DFT results

Crystal; Space group; Case; Functional; Remark; DOS within ~0.4 eV of EF [states/eV per atom]
La6YAl; P4/mmm; neutral lanthanum vacancy (next to 8 La and 4 Y), periodic cell with 32 atoms; vdW-DF2; -; 1.530
Ca2Sc2AlZn7; Pm; long dopant–dopant distance; r2SCAN+rVV10; doubtful: the average over energy may be far from the value at the Fermi level itself, and can even change the other way; 0.479
Cu3CdSn2O6; P4mm; -; rev-vdW-DF2; -; 0.294
La7RuPt4; Cm; cobalt incorporated on the platinum sublattice (site 4 of 4), substituted fraction x = 1/12; HSEsol; -; 0.587
Ta2Nb3VN6; P-6m2; lead incorporated on the niobium sublattice (site 2 of 2), substituted fraction x = 1/12; LDA; -; 0.310
Ta2Nb3CN4; P-6m2; -; LDA; -; 0.321
Cu6Zn6In; C2/m; neutral copper vacancy (site 2 of 2), periodic cell with 26 atoms; PBEsol; -; 0.259
TiTaGe; P31m; -; r²SCAN; -; 0.743